## Ca4ZnO5 (I4/mmm)
MACE-MPA-0 (machine-learned potential) results
ΔHf: -2.73 eV per atom